Simulation summary

A neutral Te vacancy (VTe) in TaNbS2Te2 in P-6m2, No. 187 (pure-element reservoirs, 24-atom supercell) was studied in DFT-PBE (remark: doubtful: it includes the strain energy of another functional's geometry), where its ΔEf equals 0.87 eV.

A neutral Zr antisite on the Ge site (ZrGe) in HfZrGe2O8 in P422, No. 89 (pure-element reservoirs, 24-atom supercell) was studied in SevenNet-0 (machine-learned potential), where its ΔEf equals -4.33 eV.

Within DFT-PBE, neutral Cu at an interstitial site (Cu_i) in InAl2Sb3 in P3m1, No. 156 (pure-element reservoirs, 24-atom supercell) is found to have a ΔEf of 1.43 eV.

A neutral Se antisite on the Si site (SeSi) in CuAlSiSe4 in I-4, No. 82 (pure-element reservoirs, 35-atom supercell) was studied in rev-vdW-DF2 (remark: doubtful: it includes the strain energy of another functional's geometry), where its ΔEf equals 2.29 eV.